Calculated properties

According to r2SCAN meta-GGA, a neutral Ti interstitial in Cs2NaTiF6 (Fm-3m) (30-atom cell, from the pure elements) (remark: doubtful: it includes the strain energy of another functional's geometry) has a formation energy E_f of 3.91 eV.

According to PET-OMAD-S+D3(BJ) (machine-learned potential), InGa2B2P5 (R3m) (remark: without LO-TO splitting) has a top zone-centre optical mode of 728 1/cm.

At the DFT (PBEsol) level, a (001)-oriented YZn₃ surface (Pnma) (d_slab = 14.9 Å) shows a surface formation energy of 1.33 J/m^2.

At the r2SCAN+D3(BJ) level, Cl₆InTl (C2) shows an atomic volume of 27.2 Å³ per atom.

According to DFT (PBEsol), a neutral Sr interstitial (Srᵢ) in ordered Sr₀.₅Ca₀.₅MoO₄ (I4̄m2) (36 atoms/cell) has a computed max. energy gap near E_F of 3.376 eV and a computed E_LUMO − E_HOMO of 0.131 eV.

According to DFT-LDA, Cr₄Nb₄Sn (Imm2) has a density of electronic states g(E) within roughly 0.4 eV on either side of the Fermi level of 0.923 states/eV per atom.

According to DFT (PBEsol), ordered Hg₀.₂Mg₀.₄Zn₀.₄Se₀.₂Te₀.₈ (Cm) (remark: doubtful: the gap is so narrow that the bands may be inverted) has an orientationally averaged effective hole mass (harmonic average) of 0.154 m_0.

At the r2SCAN meta-GGA level, a neutral Al vacancy (V_Al) (4-fold site) in Al₃SiSr (I4mm) (45-atom cell, chemical potentials of the pure elements) shows a formation energy E_f of 0.47 eV.

At the r2SCAN meta-GGA level, a substitutional Mn impurity at the Fe site (Mn_Fe) (site 1 of 3) in Fe₃PdTi₄ (P4/mmm) (1 of 12 replaced) (remark: doubtful) shows a lattice parameter along the a axis of 4.314 Å, a lattice parameter c of 6.100 Å, an average distance from the impurity site to the 8 nearest atoms of 2.650 Å and a per-atom volume change ΔV/V_0 of 1.194 %.

According to BEEF-vdW, a substitutional Te impurity at the I site (Te_I) in BeI₄Zn (C2) (1 of 24 replaced) (remark: doubtful: it includes the strain energy of another functional's geometry) has an energy of substitution of 1.73 eV.

According to HSE06+D3(BJ), a two-dimensional crystal of I₃NbTe (P2/c) (thickness 1 layer) has a VBM depth below vacuum of 5.73 eV.

At the r2SCAN meta-GGA level, neutral N in an interstitial position (Nᵢ) in ordered Mg₀.₅Zn₀.₅Sc (P4mm) (32-atom cell, chemical potentials of the pure elements) shows a formation energy E_f of -3.72 eV.